compound, symmetry, system, functional, volume [Å³/atom]
CdSeTeZn, "Pmm2, No. 25", biaxially strained by +1% in the (001) plane, r²SCAN, 28.8
Cu3NbSe2Te2, Cmm2, -, PET-OMAD-S (machine-learned potential), 23.6
IrIn6, P4/mmm, at 3 GPa, r²SCAN, 23.0
WPt4 intermetallic, "I4/m, No. 87", -, EAM (force field), 15.7